La2ScInO6 (P21/c) by DFT (r2SCAN) => density of states effective mass for electrons 2.4 m_e, N_C (300 K) 9.2e+19 cm^-3, energy offset of the second conduction band from the first 0.03 eV, m_h* 1.4 m_e, m*_DOS,h 1.3 m_e, effective density of states in the valence band at room temperature 3.8e+19 cm^-3